When Mg6RhAg [C2/m] is calculated with DFT-LDA, the density of states within about 0.4 eV of the Fermi energy is 0.339 states/eV per atom.
We ran HSE03 on lead on the tantalum site (site 2 of 2) in 6R-tantalum disulphide (site fraction 1/8) and found that its density of states within about 0.4 eV of the Fermi energy is 0.344 states/eV per atom.
When K2NaZnF6 [I4/m] is calculated with DFT-LDA, the density of states within about 0.4 eV of the Fermi energy is 0.734 states/eV per atom.
When a neutral Ta vacancy in TaRuCo2 [I4/mmm] (32-atom cell) is calculated with r2SCAN+SOC, the density of states within about 0.4 eV of the Fermi energy is 1.127 states/eV per atom.
When nickel on the cobalt site in cubic Co2Np [Fd-3m, no. 227] (site fraction 1/16) is calculated with BEEF-vdW (remark: doubtful), the density of states within about 0.4 eV of the Fermi energy is 2.035 states/eV per atom, the degree of spin polarisation around EF is 60.11 %, the total spin magnetic moment of the cell is 19.08 μ_B and the largest local spin magnetic moment μ_spin is 3.272 μ_B.
When a neutral magnesium antisite on the zinc site in hexagonal ZnCu3Mg2 [P6_3/mmc, no. 194] (simulation box of 36 atoms) is calculated with r2SCAN+D4, the density of states within about 0.4 eV of the Fermi energy is 0.325 states/eV per atom.
When a neutral antimony antisite on the sulfur site in orthorhombic La4SbSe2S [Imma, no. 74] (simulation box of 32 atoms) is calculated with GGA-PBEsol, the density of states within about 0.4 eV of the Fermi energy is 0.500 states/eV per atom.
We ran HISS on a neutral Co vacancy (site 3 of 3) in V2Co3NiSi6 [R3m] (36-atom cell) and found that its density of states within about 0.4 eV of the Fermi energy is 0.231 states/eV per atom.
We ran HSE06 hybrid DFT on a neutral molybdenum monovacancy (next to 8 Nb) in trigonal Mo5Nb4 [P-3m1, no. 164] (simulation box of 36 atoms) and found that its density of states within about 0.4 eV of the Fermi energy is 0.510 states/eV per atom.
When a neutral indium monovacancy (next to 4 Ag and 4 In) in monoclinic In3Ag8Sr3 [C2/m, no. 12] (simulation box of 28 atoms) is calculated with HISS, the density of states within about 0.4 eV of the Fermi energy is 0.388 states/eV per atom.
When a neutral zinc antisite on the silver site in trigonal ZnAg2Y3Mg3 [P31m, no. 157] (simulation box of 27 atoms) is calculated with AM05, the density of states within about 0.4 eV of the Fermi energy is 0.784 states/eV per atom.
When a neutral Ir vacancy in IrO2 [P42/mnm] (24-atom cell) is calculated with DFT-LDA, the density of states within about 0.4 eV of the Fermi energy is 0.554 states/eV per atom.
When arsenic on the tin site (site 2 of 4) in monoclinic Sn7Ru2La3 [P2/m, no. 10] (site fraction 1/14) is calculated with HSE06 hybrid DFT, the density of states within about 0.4 eV of the Fermi energy is 0.490 states/eV per atom.
We ran optPBE-vdW on a neutral cobalt monovacancy in tetragonal NiCoV2Si2 [P-4m2, no. 115] (simulation box of 24 atoms) and found that its density of states within about 0.4 eV of the Fermi energy is 0.869 states/eV per atom and its largest local spin magnetic moment μ_spin is 0.000 μ_B.
When Zn substituting for Al (next to 1 Ni and 7 Ru) in Ru6NiAl7 [R-3] (1 in 14) is calculated with r2SCAN+SOC, the density of states within about 0.4 eV of the Fermi energy is 0.676 states/eV per atom.
We ran HSE06 hybrid DFT on Mg4CuPt23Ga4 [I4/mmm] and found that its density of states within about 0.4 eV of the Fermi energy is 0.513 states/eV per atom.
When orthorhombic AlNiRuTi [Pmmm, no. 47] is calculated with vdW-DF2, the density of states within about 0.4 eV of the Fermi energy is 0.720 states/eV per atom.
When antimony on the silicon site in trigonal NiSiP2 [P3m1, no. 156] (site fraction 1/9) is calculated with GGA-PBEsol, the density of states within about 0.4 eV of the Fermi energy is 0.359 states/eV per atom.
When orthorhombic Cd2Re5MnGe4 [Cmmm, no. 65] is calculated with HSE06 hybrid DFT (remark: not the ground state), the density of states within about 0.4 eV of the Fermi energy is 0.391 states/eV per atom, the degree of spin polarisation around EF is -10.06 %, the Hill-averaged shear modulus GH is 84.75 GPa, the Hill-averaged Young's modulus is 217.5 GPa, the largest local spin magnetic moment μ_spin is 4.142 μ_B and the polycrystalline Poisson's ratio ν (Hill average) is 0.283.
When aluminum on the magnesium site (14-fold site) in tetragonal Sn2Mg6Ba [P4/mmm, no. 123] (site fraction 1/24) is calculated with GGA-PBEsol, the density of states within about 0.4 eV of the Fermi energy is 0.367 states/eV per atom.
We ran r2SCAN meta-GGA on tetragonal NiZnAu12Nb2 [I4/mmm, no. 139] and found that its density of states within about 0.4 eV of the Fermi energy is 0.912 states/eV per atom.
We ran GGA-PBEsol on orthorhombic Ag2CoSc3 [Cmmm, no. 65] and found that its density of states within about 0.4 eV of the Fermi energy is 0.775 states/eV per atom.
We ran HISS on aluminum on the zinc site in cubic Zn2Ni6C [Fm-3m, no. 225] (site fraction 1/8) and found that its density of states within about 0.4 eV of the Fermi energy is 0.219 states/eV per atom.
We ran r2SCAN meta-GGA on silver on the palladium site (14-fold site) in tetragonal Pd3IrSc4 [P4/mmm, no. 123] (site fraction 1/12) and found that its density of states within about 0.4 eV of the Fermi energy is 0.623 states/eV per atom.
When a neutral selenium antisite on the tin site in rhombohedral SnAg3Se3 [R-3, no. 148] (simulation box of 28 atoms) is calculated with HSE06 hybrid DFT, the density of states within about 0.4 eV of the Fermi energy is 0.168 states/eV per atom.
We ran HSE06 hybrid DFT on monoclinic Ti5ZrC6 [C2/m, no. 12] and found that its density of states within about 0.4 eV of the Fermi energy is 0.100 states/eV per atom.
We ran r2SCAN+SOC on lead on the aluminum site (4-fold site) in tetragonal Al6AgCa [P4/mmm, no. 123] (site fraction 1/24) and found that its density of states within about 0.4 eV of the Fermi energy is 0.245 states/eV per atom.
When a neutral tantalum monovacancy (site 3 of 4) in triclinic Ta4Zr3C7 [P1, no. 1] (simulation box of 42 atoms) is calculated with HSE06 hybrid DFT, the density of states within about 0.4 eV of the Fermi energy is 0.199 states/eV per atom.
We ran r2SCAN meta-GGA on Ni8Au [I4/mmm] and found that its density of states within about 0.4 eV of the Fermi energy is 1.182 states/eV per atom, its degree of spin polarisation around EF is -75.25 % and its largest local spin magnetic moment μ_spin is 0.804 μ_B.
When a neutral Fe vacancy (site 1 of 2) in Fe3Co8Ga5 [R-3m] (48-atom cell) is calculated with r2SCAN+rVV10, the density of states within about 0.4 eV of the Fermi energy is 0.624 states/eV per atom, the degree of spin polarisation around EF is -31.58 %, the total spin magnetic moment of the cell is 46.71 μ_B and the largest local spin magnetic moment μ_spin is 2.986 μ_B.
When tetragonal UOTe (uranium oxide telluride) [P4/nmm, no. 129] is calculated with PBEsol+SOC (remark: doubtful), the density of states within about 0.4 eV of the Fermi energy is 1.665 states/eV per atom, the largest local spin magnetic moment μ_spin is 1.470 μ_B and the largest magnitude of the atomic orbital moment μL is 1.498 μ_B. Measurements on it find an ordered moment of 2.7 μB (for U, 78 K).
When a neutral aluminum monovacancy in tetragonal Al2HfSc9 [P4/mmm, no. 123] (simulation box of 24 atoms) is calculated with GGA-PBEsol, the density of states within about 0.4 eV of the Fermi energy is 1.490 states/eV per atom.